At the DFT-r2SCAN level, SnO₂ (tin dioxide) (space group No. 87) (temperature: 300) shows a four-phonon contribution to the total scattering rate of heat-carrying phonons at 300 K (BTE, r2SCAN) of 4 % and a phonon mean free path at 50% cumulative lattice thermal conductivity at 300 K (BTE, r2SCAN) of 115.1 nm. At the DFT-r2SCAN level, Cs₂PtP₂ (space group No. 63) (temperature: 300) shows a four-phonon contribution to the total scattering rate of heat-carrying phonons at 300 K (BTE, r2SCAN) of 22 % and a phonon mean free path at 50% cumulative lattice thermal conductivity at 300 K (BTE, r2SCAN) of 5.4 nm. At the DFT-r2SCAN level, Si3P2 (space group C2/m) (temperature: 300) shows a four-phonon contribution to the total scattering rate of heat-carrying phonons at 300 K (BTE, r2SCAN) of 8 % and a phonon mean free path at 50% cumulative lattice thermal conductivity at 300 K (BTE, r2SCAN) of 159.2 nm. According to r2SCAN+rVV10, K₄HgAs₂ (space group No. 166) (temperature: 300) has a four-phonon contribution to the total scattering rate of heat-carrying phonons at 300 K (BTE, r2SCAN) of 10 % and a phonon mean free path at 50% cumulative lattice thermal conductivity at 300 K (BTE, r2SCAN) of 21.3 nm. At the DFT-r2SCAN level, half-Heusler TiIrSb (temperature: 300) shows a four-phonon contribution to the total scattering rate of heat-carrying phonons at 300 K (BTE, r2SCAN) of 4 % and a phonon mean free path at 50% cumulative lattice thermal conductivity at 300 K (BTE, r2SCAN) of 88.3 nm. According to DFT-r2SCAN, NaZn3ScS5 (space group R3m) (temperature: 300) has a four-phonon contribution to the total scattering rate of heat-carrying phonons at 300 K (BTE, r2SCAN) of 10 % and a phonon mean free path at 50% cumulative lattice thermal conductivity at 300 K (BTE, r2SCAN) of 27.0 nm. At the r2SCAN+rVV10 level, MgZr₂I₄Cl₂ (space group No. 164) (temperature: 300) shows a four-phonon contribution to the total scattering rate of heat-carrying phonons at 300 K (BTE, r2SCAN) of 6 % and a phonon mean free path at 50% cumulative lattice thermal conductivity at 300 K (BTE, r2SCAN) of 51.7 nm. At the r2SCAN+rVV10 level, Ba₂P₇I (space group No. 11) shows a four-phonon contribution to the total scattering rate of heat-carrying phonons at 300 K (BTE, r2SCAN) of 10 % and a LTC in the direction of easiest heat flow at 300 K from the phonon Boltzmann equation at the r2SCAN level of 1.45 W m⁻¹ K⁻¹. According to r2SCAN+rVV10, KLaSe3 (space group Pmmn) (temperature: 300) has a four-phonon contribution to the total scattering rate of heat-carrying phonons at 300 K (BTE, r2SCAN) of 13 % and a phonon mean free path at 50% cumulative lattice thermal conductivity at 300 K (BTE, r2SCAN) of 19.2 nm. According to DFT-r2SCAN, LiCdScF₆ (space group No. 163) (temperature: 300) has a four-phonon contribution to the total scattering rate of heat-carrying phonons at 300 K (BTE, r2SCAN) of 11 % and a phonon mean free path at 50% cumulative lattice thermal conductivity at 300 K (BTE, r2SCAN) of 8.3 nm. According to DFT-r2SCAN, 3R-AgRhO₂ (temperature: 300) has a four-phonon contribution to the total scattering rate of heat-carrying phonons at 300 K (BTE, r2SCAN) of 16 % and a phonon mean free path at 50% cumulative lattice thermal conductivity at 300 K (BTE, r2SCAN) of 90.2 nm. At the DFT-r2SCAN level, RhPS (space group No. 146) (temperature: 300) shows a four-phonon contribution to the total scattering rate of heat-carrying phonons at 300 K (BTE, r2SCAN) of 2 % and a phonon mean free path at 50% cumulative lattice thermal conductivity at 300 K (BTE, r2SCAN) of 192.6 nm. According to DFT-r2SCAN, RaGa₂S₄ (space group No. 66) (temperature: 300) has a four-phonon contribution to the total scattering rate of heat-carrying phonons at 300 K (BTE, r2SCAN) of 8 % and a phonon mean free path at 50% cumulative lattice thermal conductivity at 300 K (BTE, r2SCAN) of 24.3 nm. At the r2SCAN+rVV10 level, cotunnite-type strontium chloride (temperature: 300) shows a four-phonon contribution to the total scattering rate of heat-carrying phonons at 300 K (BTE, r2SCAN) of 15 % and a phonon mean free path at 50% cumulative lattice thermal conductivity at 300 K (BTE, r2SCAN) of 6.7 nm. At the DFT-r2SCAN level, OsSe₂ (osmium diselenide) (space group No. 58) (temperature: 300) shows a four-phonon contribution to the total scattering rate of heat-carrying phonons at 300 K (BTE, r2SCAN) of 2 % and a phonon mean free path at 50% cumulative lattice thermal conductivity at 300 K (BTE, r2SCAN) of 80.8 nm. At the DFT-r2SCAN level, LaPaO₄ (space group No. 166) (temperature: 300) shows a four-phonon contribution to the total scattering rate of heat-carrying phonons at 300 K (BTE, r2SCAN) of 3 % and a phonon mean free path at 50% cumulative lattice thermal conductivity at 300 K (BTE, r2SCAN) of 29.8 nm.